First-principles data

Q: What does r2SCAN give for half-Heusler HoAuPb?
A: The solar absorptance of an opaque sample is 47 %, the visible transmittance T_vis at a film thickness of 10 nm is 15 % and the mean ε2 over 800–2500 nm (interband only, no Drude term) is 14.

Q: What does r2SCAN give for PdPt₂Se₄ (palladium platinum selenide) (Fd-3m, cubic)?
A: The solar absorptance of an opaque sample is 48 %, the visible transmittance T_vis at a film thickness of 10 nm is 23 % and the mean ε2 over 800–2500 nm (interband only, no Drude term) is 20.

Q: What does r²SCAN+rVV10 give for Ag₂HgGeTe₂Se₂ (Fmm2, orthorhombic)?
A: The solar absorptance of an opaque sample is 68 %, the visible transmittance T_vis at a film thickness of 10 nm is 53 %, the energy width ΔE of the hyperbolic window is 0.00 eV and the mean ε2 over 800–2500 nm (interband only, no Drude term) is 5.2.

Task: estimate the r²SCAN+rVV10 result for LiPb₂SbSe₄ (Imma, orthorhombic).
Answer: solar absorptance of an opaque sample 48 %, visible transmittance T_vis at a film thickness of 10 nm 16 %, energy width ΔE of the hyperbolic window 0.00 eV and mean ε2 over 800–2500 nm (interband only, no Drude term) 11

Task: estimate the r2SCAN result for NiRuSi₂ (nickel ruthenium silicide) (P2₁, monoclinic).
Answer: solar absorptance of an opaque sample 53 %, visible transmittance T_vis at a film thickness of 10 nm 23 %, energy width ΔE of the hyperbolic window 0.00 eV and mean ε2 over 800–2500 nm (interband only, no Drude term) 19

Task: estimate the r2SCAN result for VFeBeGa (F-43m).
Answer: solar absorptance of an opaque sample 42 %, visible transmittance T_vis at a film thickness of 10 nm 18 % and mean ε2 over 800–2500 nm (interband only, no Drude term) 43

Q: What does r2SCAN give for dicalcium nitride (Ca₂N) (Fd-3m, cubic)?
A: The solar absorptance of an opaque sample is 65 %, the visible transmittance T_vis at a film thickness of 10 nm is 69 % and the mean ε2 over 800–2500 nm (interband only, no Drude term) is 13.

Q: What does r²SCAN+rVV10 give for RbCd₄As₃ (rubidium cadmium arsenide) (R-3m, rhombohedral)?
A: The solar absorptance of an opaque sample is 63 %, the visible transmittance T_vis at a film thickness of 10 nm is 48 %, the energy width ΔE of the hyperbolic window is 0.00 eV and the mean ε2 over 800–2500 nm (interband only, no Drude term) is 3.6.